First-principles data

1. monoclinic TiZr3N (11-1) in C2/m, Zr-terminated, with Zr2Ti beneath: r2SCAN electron work function 4.1 eV
2. rutile titanium dioxide in P4_2/mnm, ruthenium diffusing interstitially, q = +2: r2SCAN (remark: The test that the top is a first-order saddle didn't settle) migration barrier along [0 0 1] 3.00 eV, upper-bound migration barrier for 3D percolation 3.19 eV
3. GaAlTe3 in Cc, self-trapped hole: r2SCAN+rVV10 (remark: no self-trapped carrier was found) self-trapping energy 0.00 eV
4. Li2Sm2Ge3 in Cmcm, (100) surface, ending in Li2Sm2Ge3 over Li2Sm2Ge3: r2SCAN vertical relaxation of surface lithium (negative towards the centre of the slab) 0.26 angstrom, vertical relaxation of surface samarium (negative towards the centre of the slab) -0.16 angstrom
5. Ba6Y2W3O18 in R-3m, (01-12) surface, ending in Y over BaO, from the bulk band edges: HSE06 E_vac − E_CBM -0.1 eV
6. tetragonal Fe9LaSi4 in I4/mcm, isolated Ag solute atom: r2SCAN (remark: it replaces Fe) enthalpy of solution at saturation 1.13 eV, solute misfit volume 9.9 Å³ per solute atom
7. 4H-silicon carbide, strontium incorporated on the carbon sublattice, Wyck. 2a, frac. coords. 0 0 0.19: DD-RSH-CAM (remark: further charges may be stable) charge-state transition level (+3/+4) referenced to the VBM 0.69 eV, charge-state transition level (+3/+4) under the CBM 2.67 eV, charge-state transition level (+2/+3) referenced to the VBM 1.69 eV, charge-state transition level (+2/+3) under the CBM 1.67 eV, charge-state transition level (+1/+2) referenced to the VBM 2.09 eV, charge-state transition level (+1/+2) under the CBM 1.27 eV
8. cubic iridium triarsenide in Im-3, arsenic vacancy defect: r2SCAN with HSE06 band edges (remark: further charges may be stable) zero-phonon line for electron capture in charge state -1 0.57 eV, d_FC (electron capture, initial charge state -1) 0.08 eV, emission peak energy for radiative electron capture in charge state -1 0.49 eV, photoluminescence linewidth at 300 K for recombination of a conduction-band electron with the defect in charge state -1 0.15 eV
9. D0a Pt3Nb (010), terminated by half a layer of Pt, with NbPt beneath: r2SCAN surface formation energy 2.3 J/m2
10. monoclinic Ga2Ag2TeSe3 in C2, fluorine incorporated on the tellurium sublattice: HSE06 charge-state transition level (−1/+1) referenced to the VBM 1.08 eV, charge-state transition level (−1/+1) under the CBM 0.29 eV
11. Cu2InAlSe4 in I-4, In vacancy: r2SCAN with HSE06 band edges (remark: further charges may be stable) number of unpaired electrons (q = 0) 1, number of unpaired electrons (q = -2) 1, number of unpaired electrons (q = -3) 0.00
12. triclinic Ni2Zr4H9 in P-1, neutral hydrogen vacancy defect, 2i, frac. coords. 0.37 0.62 0.38, μ_H at the H-rich limit: r2SCAN formation energy before relaxation 0.61 eV, total magnetic moment change ΔM 0.0 Bohr magnetons
13. brannerite-type copper metavanadate (110) in C2/m, O-terminated, with O and V beneath: r2SCAN surface formation energy 0.6 J/m2
14. trigonal Sr3Te2S (10-12) in P-3m1, Sr3Te2S-terminated, with Sr3Te2S beneath: r2SCAN+rVV10 surface formation energy 0.5 J/m2
15. orthorhombic Pt3MoSi4 (100) in Pnma, terminated by 0.5 Pt (out of MoPt3), with 0.5 Si (out of 2 Si), 1.5 Si (out of 2 Si), MoPt2.5 (out of MoPt3) and 2 Si beneath: r2SCAN electron work function 4.9 eV
16. monoclinic Zn2Ba3P4 (100) in C2/m, P-terminated, with Zn beneath: r2SCAN+rVV10 surface formation energy 1.0 J/m2